First-principles data

According to DFT (r2SCAN), Ca4Ir2Zn3 [C2/m] has an average QTAIM atomic volume of Ca of 17.6 Å^3, an average QTAIM atomic volume of Ir of 32.2 Å^3 and an average QTAIM atomic volume of Zn of 25.0 Å^3. At the DFT (r2SCAN) level, NaBaP$_{3}$O$_{9}$·3H$_{2}$O [P$\bar{1}$] shows an average QTAIM atomic volume of Na of 8.7 Å^3, an average QTAIM atomic volume of Ba of 24.1 Å^3, an average QTAIM atomic volume of H of 2.2 Å^3, an average QTAIM atomic volume of P of 3.0 Å^3 and an average QTAIM atomic volume of O of 17.5 Å^3. According to DFT (r2SCAN), Zn$_{2}$AuAg$_{4}$ [Pbam] has an average QTAIM atomic volume of Ag of 17.8 Å^3, an average QTAIM atomic volume of Au of 21.5 Å^3 and an average QTAIM atomic volume of Zn of 12.6 Å^3. According to DFT (r2SCAN), Ba2Pd3In4Sn [P-4m2] has an average QTAIM atomic volume of Ba of 27.4 Å^3, an average QTAIM atomic volume of Pd of 26.2 Å^3, an average QTAIM atomic volume of In of 24.0 Å^3 and an average QTAIM atomic volume of Sn of 28.7 Å^3.